DFT results

crystal & space group & method & elastic constant (C44) [GPa] & elastic constant (C55) [GPa] & elastic constant (C66) [GPa] \\
\hline
Sr2Ga2S5 & Pbca, #61 & r²SCAN & 21.5 & 36.3 & 22.4 \\